Calculations on Fe₄Si₄YZr in #123 with r2SCAN yield a second-order elastic constant C11 of 194 GPa, a second-order elastic constant C12 of 133 GPa, a second-order elastic constant C13 of 90.8 GPa, a second-order elastic constant C33 of 255 GPa, a second-order elastic constant C44 of 93.7 GPa and a second-order elastic constant C66 of 112 GPa.